Simulation summary

Heusler Ru2TaGa (Fm-3m) by DFT (r2SCAN) => absorption cross section per unit volume of a small sphere in water from 400 to 700 nm 4.5 μm²/μm³, absorption cross section per unit volume of a small sphere in water from 700 to 1350 nm 1.4 μm²/μm³
rhombohedral intermetallic CaPd4In2Ga (R-3m, no. 166) by DFT (r2SCAN) => absorption cross section per unit volume of a small sphere in water from 400 to 700 nm 30 μm²/μm³, absorption cross section per unit volume of a small sphere in water from 700 to 1350 nm 3.9 μm²/μm³